Calculated properties

[HSE06 ΔSCF on r2SCAN+rVV10 geometries] aminated m-HfO2(001) surface with bridging NH2 and bridging OH coverages of 3.8 and 3.8 nm⁻², respectively, surface Hf atom (bonded to 6 O, and to O of the adsorbate; 1.6 Å below the adsorbate-free surface's top heavy atom) beside reacted W(CO)6 (turned into C6H2NO6W (with NH2 from the slab, on Hf)), coverage 0.95 per nm² (remark: its lab check passed, but had no case like this; the surface is metastable, as it has a lower form; its calibration, in a metal, may not carry over; other products may be lower; less sure for a transition metal in a compound): core-level Hf 4f7/2 binding energy (from the vacuum level of the adsorbate-free surface, calibrated to one measured line) = 20.81 eV